| Compound | Space group | Method | Mean atoms-in-molecules (AIM) charge on K [e] | Mean atoms-in-molecules (AIM) charge on Li [e] | Mean atoms-in-molecules (AIM) charge on Bi [e] | Mean atoms-in-molecules (AIM) charge on Se [e] |
|---|---|---|---|---|---|---|
| KLi2Bi3Se6 | C2/m | r2SCAN+rVV10 | 0.77 | 0.91 | 1.17 | -1.01 |